SrLaGa (space group Pnma) was studied in DFT (r2SCAN), where its states at the Fermi level equals 0.082 per eV per atom.
Within DFT (r2SCAN), TiPd₄Al (space group C2/m) (remark: metallic, and in good metals electrons carry most of the heat) is found to have a bulk over shear modulus of 4.14, a longitudinal sound speed of 4.91 km/s, a transverse sound speed of 2.10 km/s, a mean sound speed of 2.37 km/s, a Debye temperature of 287 K and a minimum lattice thermal conductivity of 0.84 W/(m K).
Within r²SCAN+rVV10, Sr2PaNpS6 (space group P21/c) is found to have an other spins edge below the valence band top of 1.65 eV and an other spins edge above the conduction band bottom of 0.09 eV.
YbOs₂Al₁₀ (space group Cmcm) was studied in DFT (r2SCAN), where its electrons per atom (filled shells, Yb 5d) equals 2.2, its band centre from the Fermi level (filled shells, Yb 5d) equals -3.34 eV, its electrons per atom (filled shells, Yb 4f) equals 13.7, its band centre from the Fermi level (filled shells, Yb 4f) equals -0.37 eV, its electrons per atom (filled shells, Os 5d) equals 7.4 and its band centre from the Fermi level (filled shells, Os 5d) equals -2.91 eV.